First-principles data

Compound, Space group, Case, Functional, Remark, ΔE_sub [eV]
GaAl3As4, Cm, "Ge substituting for Ga (site 1 of 2), 1 in 4", DFT (LDA), doubtful: it includes the strain energy of another functional's geometry, 1.35
A15 V3Pd, -, "Au-for-Pd substitution (Au_Pd), site fraction 1/8", AM05, doubtful: it includes the strain energy of another functional's geometry, 0.30
Pb4S3Se, Pmmm, "Te-for-Se substitution (Te_Se), site fraction 1/4", MACE-MPA-0 (machine-learned potential), doubtful: it includes the strain energy of another functional's geometry, 0.62
inverse perovskite Ca3SnO, -, "Bi-for-Sn substitution (Bi_Sn), site fraction 1/8", DFT-PBEsol, doubtful, -0.04
ScAsTe, P4/nmm, "Si-for-As substitution (Si_As), site fraction 1/8", DFT (LDA), doubtful, 0.59
AlSBr, C2/m, "Cd substituting for Al, 1 in 12", SCAN+rVV10, doubtful: it includes the strain energy of another functional's geometry, 2.97
HfPd2In, P4/mmm, "Pb substituting for In, under +1.6% of biaxial strain in the (001) plane (on the ordered crystal's own axes), 1 in 8", DFT-PBEsol, -, 0.41
BaIrIn4, Pmma, "Hg-for-In substitution (Hg_In) (next to 2 Ir), site fraction 1/16", DFT-PBEsol, -, 0.44
Cu2HgSnTe4, I-42m, "Ca-for-Cu substitution (Ca_Cu), site fraction 1/8", DFT-PBEsol, -, -1.78
TaTi2O6, P42/mnm, "Cl-for-O substitution (Cl_O) (site 1 of 2), site fraction 1/24", DFT-PBEsol, -, 3.87
rock-salt InP, Fm-3m, "Ca substituting for In, 1 in 16", GAM, -, -1.62
Sc2WRh9, P4/mmm, "Mo-for-W substitution (Mo_W), site fraction 1/4", hybrid DFT (HSE06), -, 0.26
InGa6P7, R3m, "Zn-for-Ga substitution (Zn_Ga) (site 1 of 6), site fraction 1/18", DFT (r2SCAN), -, 0.89
CaMg8Y3, P3m1, "La-for-Y substitution (La_Y) (next to 3 Ca, 12 Mg and 1 Y), site fraction 1/9", DFT-PBEsol, -, -0.06
CsCrSe2, R-3m, "Cl-for-Se substitution (Cl_Se), site fraction 1/14", PET-OMat-S (machine-learned potential), -, -0.68
Sn5S6Se4, Cm, "In-for-Sn substitution (In_Sn) (next to 6 S), site fraction 1/10", DFT (LDA), -, 0.19
In2Ga4AlSb7, Imm2, "Te-for-Sb substitution (Te_Sb) (next to 1 Ga and 3 In), site fraction 1/14", optPBE-vdW, doubtful, -0.08
γ-molybdenum monocarbide, -, "Pd-for-Mo substitution (Pd_Mo), site fraction 1/18", SOGGA, -, 3.31
GaAl4P2As3, Cm, "Zn-for-Al substitution (Zn_Al) (site 3 of 4), site fraction 1/12", r2SCAN+D3(BJ)-ATM, -, 1.53
CaH4SeO6, C2/c, "S-for-O substitution (S_O) (next to 2 H and 1 Se), site fraction 1/12", MACE-MPA-0 (machine-learned potential), -, 2.43
CdZn3Se2Te2, Amm2, "As-for-Te substitution (As_Te) (next to 2 Cd and 2 Zn), site fraction 1/8", DFT (r2SCAN), -, 1.25
Ta5Nb2MoC8, C2/m, "vanadium-for-Nb substitution, site fraction 1/4", DFT-PBEsol, -, 0.45
InSnBr3, R3c, "Mn-for-In substitution (Mn_In), site fraction 1/6", hybrid DFT (HSE06), doubtful: it includes the strain energy of another functional's geometry, 0.71
Ga4N3As, Pm, "P-for-As substitution (P_As), site fraction 1/4", DFT-PBEsol, -, -0.70